Simulation summary

Task: estimate the r2SCAN+rVV10 result for EtNH2 adsorbed on a free monolayer of MoS2 (coverage 0.72 per nm², intact).
Answer: deformation energy of the surface 0.00 eV, deformation energy of the adsorbate 0.00 eV, interaction energy of the deformed adsorbate and surface -0.32 eV and nonlocal dispersion term of the adsorption energy -0.21 eV